Computed values

Compound; Space group; Case; Method; Remark; Result; experiment
Li₂ReBr₆; P3̄1m, no. 162; 2D sheet, 1 layer; r2SCAN+rVV10; not the ground state; formation enthalpy -1.18 eV atom⁻¹; -
Ir; I4/mmm; As substituting for Ir, 1 in 36; DFT-PBEsol; -; ΔE_sub 1.29 eV; -
KCr₅Se₈; C2/m, no. 12; neutral Seᵢ, 28-atom cell; r2SCAN+rVV10; -; "net spin magnetisation per cell 30 μ_B; highest spin moment of any atom 3.123 μ_B"; -
NaLiY₂F₈; Cmcm, no. 63; O_F (next to 1 Na and 2 Y), 1 in 16; PBEsol+SOC; -; "net spin magnetisation per cell 1 μ_B; highest spin moment of any atom 0.670 μ_B; largest magnitude of the atomic orbital moment μL 0.000 μ_B"; -
CsInBr3; Fm-3m; (110) surface, 16.1 Å film; DFT (LDA); -; ionization energy 5.89 eV; -
stannite Cu₂ZnGeS₄; I4̄2m, no. 121; B_Ge, 1 in 4; hybrid DFT (HSE06); -; "theoretical widest gap in the density of states around EF 1.800 eV; theoretical E_LUMO − E_HOMO 0.000 eV"; undoped Cu2ZnGeS4 (stannite, I-42m): band gap 2.25 eV (300 K, direct)
HfNbInC; P3̄m1, no. 164; (112̄0) surface plane, 6.4 Å film; DFT-PBEsol; -; vacuum work function 3.57 eV; -
La2Se3; P21/m; -; hybrid DFT (HSE06); -; "theoretical widest gap in the density of states around EF 1.430 eV; theoretical E_LUMO − E_HOMO 1.430 eV"; La2Se3 (I-43d): band gap 2.3 eV
orthorhombic InS; -; Cr_In, 1 in 16; DFT-PBEsol; -; "net spin magnetisation per cell 3 μ_B; highest spin moment of any atom 2.673 μ_B"; -
SrAuCuSi2; I-4m2; -; DFT (r2SCAN); -; average volume per atom 18.6 Å3/atom; -
LaIrRhSb₂; P4/nmm, no. 129; (100) surface plane, 4.6 Å film; r2SCAN+SOC; -; near-Fermi-level density of states (DOS, window half-width ≈ 0.2 eV) 0.345 states/eV per atom; -
Zr₃FeCu; C2/m, no. 12; (100) surface plane, 15.7 Å film; HSE03; -; near-Fermi-level density of states (DOS, window half-width ≈ 0.2 eV) 0.739 states/eV per atom; -